HSE06 run on Ag8Ga7SbO16 (R-3m), no spin finished: ρ_calc = 7.10 g/cm^3
r2SCAN run on Mg2NiIrO6 (P21/c) finished: cell volume per atom = 9.8 Å³/atom
LDA run on Cd1 La2 Rh2 (P4/mbm) finished: bulk modulus K = 96 GPa
r²SCAN+rVV10 run on Ga1 Hf2 Sb3 (P-4m2) finished: ρ_calc = 10.03 g/cm^3, E_compound − E_competing phases = -35 meV per atom, cohesive energy Ec = 4.67 eV per atom, DOS at EF = 0.33 per eV per atom
r²SCAN+rVV10 run on CsI (Fm-3m) finished: magnetic moment per atom = 0.00 Bohr magnetons per atom
r²SCAN+U+rVV10 run on Ti3VO8 (C222) finished: bulk modulus K = 144 GPa
r2SCAN run on Co5 Fe2 Si1 (P4/mmm) finished: bulk modulus K = 204 GPa
r2SCAN run on TlY17Ir6O36 (P1) finished: ΔHf = -2.92 eV per atom